Simulation summary

- Y4Ba3O9 (R32): r²SCAN shortest Y–O bond length 2.21 Å, shortest Ba–O bond length 2.66 Å
- PdNa2F6 (P321): r²SCAN shortest Pd–F bond length 1.91 Å, shortest Na–F bond length 2.21 Å
- 4H-ZnS (P63mc), Cl on S's site, site 2b at 1/3 2/3 0.44, in the growth that favours it most: r2SCAN with HSE06 band edges (remark: further charges may be stable) defect formation energy ΔHD,q (q = +1, EF = EV) -1.41 eV, defect formation energy ΔHD,q (q = -1, EF = EV) 5.15 eV
- (0001)-oriented GaInPd4La2 surface (P-3m1), La termination above Pd and Ga: r²SCAN WF 2.52 eV
- AlInAs2 (R3m), As_i diffusion, path: the easiest that leads in all three directions: r2SCAN+rVV10 on a learned potential's paths Em (3D) 1.32 eV
- Ba2InGaO5 (Imma), Si on Ga's site: r2SCAN with HSE06 band edges (+/0) CTL below the CBM 0.02 eV
- Ba2DyNbO6 (Fm-3m), (110) surface, ending in 2 O over Ba2DyNbO2, from the bulk band edges: r²SCAN (remark: 4f levels left out) CBM depth below vacuum 2.39 eV
- AgMgF3 (R-3c), (11-20) surface, ending in 2 F over F: r²SCAN surface energy 0.72 J m⁻²
- B2AsP (P-4m2), As on the B site (As_B): r2SCAN with HSE06 band edges (2+/+) CTL above the VBM 0.85 eV, (2+/+) CTL below the CBM 0.96 eV, (+/0) CTL above the VBM 1.38 eV, (+/0) CTL below the CBM 0.43 eV
- (001)-oriented Fe5B3 surface (I4/mcm), B termination above 2 Fe and, on the other side, 2 Fe termination above FeB2: r²SCAN average surface energy 2.63 J m⁻², mean tensile surface stress averaged over in-plane directions 1.0 N/m
- PbSb2O6-type calcium metaantimonate, Si substitutional on Sb (Si_Sb): r2SCAN with HSE06 band edges (remark: further charges may be stable) emission FWHM at room temperature for electron capture in charge state 0 0.75 eV
- α-alumina (R-3c), Li substitutional on Al (Li_Al): HSE06 (remark: shallow levels aren't counted) most negative thermodynamically stable charge state -2 e